Within r²SCAN on HSE06 geometries, a defect pair of an oxygen vacancy defect and a titanium atom occupying a hafnium lattice site (Vac_O–Ti_Hf) in monoclinic HfO2 (charge -2, spin 1, on the O site with 4 Hf at a mean 2.20 Å, about C1 symmetry, nucleus: Hf with 6 O at 2.03 to 2.26 Å, 3.41 Å from the atom with the most spin) (remark: hardly checked against measurements for such a metal; the isotropic part lacks core polarization) is found to have an isotropic ¹⁷⁷Hf hyperfine coupling a of -8.31 MHz and an axial ¹⁷⁷Hf hyperfine coupling b (A∥ = a + 2b) of -0.22 MHz.